DFT results

| Crystal | Symmetry | Theory | Remark | Magnetic moment [μ_B/atom] |
|---|---|---|---|---|
| hafnium telluride (Hf3Te) | Pm-3n | r2SCAN meta-GGA | - | 0.00 |
| CrSi2O5 | Pnma | r2SCAN meta-GGA | - | 0.00 |
| BaC18H | P-6 | r2SCAN meta-GGA | - | 0.00 |
| Li6GeSbS2 | I4/mmm | vdW-DF3-opt2 | - | 0.00 |
| nickel diphosphide (NiP2) | Pnnm | r2SCAN meta-GGA | - | 0.00 |
| cobalt manganese oxide (Co2Mn5O8) | P21 | r2SCAN+U | - | 0.47 |
| barium gold indium oxide (Ba3Au3InO6) | R-3m | r2SCAN meta-GGA | - | 0.00 |
| R-niobia | - | r2SCAN meta-GGA | - | 0.00 |
| titanium niobium telluride (Ti2Nb2Te) | P4/nmm | r2SCAN+rVV10 | the magnetic order is undecided | 0.00 |
| CaC | Immm | r2SCAN meta-GGA | - | 0.00 |
| lutetium gold antimonide (Lu3Au3Sb4) | I-43d | r2SCAN+rVV10 | - | 0.00 |
| V3W intermetallic | R-3m | DFT (PBEsol) | - | 0.00 |
| Ga22O5Se23 | Cm | r2SCAN meta-GGA | - | 0.00 |
| CuAu-ordered InGaP2 | - | r2SCAN meta-GGA | - | 0.00 |
| Sc2TiNbCN3 | P63mc | DFT (PBEsol) | - | 0.00 |
| NbAs2 | C2/m | r2SCAN meta-GGA | - | 0.00 |
| CuGaGeTe4 | I-4 | HSE06 hybrid DFT | - | 0.00 |
| Fe2Pd intermetallic | I4/mmm | r2SCAN meta-GGA | - | 2.12 |
| silver zinc platinum oxide (Ag2ZnPtO4) | P-31m | HSE06 hybrid DFT | - | 0.00 |
| MgCuP | F-43m | r2SCAN meta-GGA | - | 0.00 |
| platinum tin antimonide (Pt3Sn2Sb) | Cmcm | r2SCAN+rVV10 | - | 0.00 |
| HgBS | R-3m | r2SCAN+rVV10 | - | 0.00 |
| AgZn2InSe4 | I-4 | r2SCAN+rVV10 | - | 0.00 |
| FeRh3Ga4 intermetallic | Im-3m | DFT (PBEsol) | - | 0.00 |
| Fe2Rh3Al intermetallic | P-3m1 | r2SCAN meta-GGA | - | 1.49 |
| Y3BiMgSe3 | Pm-3m | r2SCAN+rVV10 | - | 0.00 |
| niobium vanadium oxide (Nb2V4O9) | P-1 | r2SCAN+U | - | 0.00 |
| niobium vanadium oxide (NbV5O15) | Cm | r2SCAN meta-GGA | - | 0.00 |
| TiTaCNBr2 | Pmm2 | r2SCAN meta-GGA | - | 0.00 |
| ZnGa2GeN4 | Cmc21 | r2SCAN meta-GGA | - | 0.00 |
| Zn2W3O8 | P213 | r2SCAN+U | - | 0.00 |
| AlSnO2(BO3) | Cmc21 | r2SCAN meta-GGA | - | 0.00 |